First-principles data

| Crystal | Method | Remark | Volumetric mass density of the gate dielectric [g/cm^3] | ε_inf (insulator) |
|---|---|---|---|---|
| molybdenum disulfide monolayer/a-Mg₀.₆Hf₀.₄O₁.₄ interface | r²SCAN | a learned potential made the glass; this method failed its lab check | 6.130 | 3.437 |
| amorphous B1O0.91N0.39 on Si | r²SCAN | a learned potential made the glass; this method failed its lab check | 1.680 | 2.305 |
| amorphous Ta1O2.14N0.24 on InAs | r²SCAN | a learned potential made the glass; this method failed its lab check | 7.272 | 4.329 |
| 4H-SiC/a-In₂Ti₂O₇ interface | r²SCAN | a learned potential made the glass | 5.030 | 4.481 |
| 4H-SiC/a-Hf₀.₈Ti₀.₂O₁.₂₂N₀.₅₂ interface | r²SCAN | a learned potential made the glass | 8.510 | 5.384 |
| amorphous Nd0.8B0.2O1.29N0.14 on Ge | r²SCAN | a learned potential made the glass; this method failed its lab check | 6.182 | 4.101 |
| gallium nitride/a-Ge₂Sm₂O₇ interface | r²SCAN | a learned potential made the glass | 5.545 | 3.304 |
| amorphous ZrO2 on Ga2AsP | r²SCAN | a learned potential made the glass; this method failed its lab check | 5.262 | 4.525 |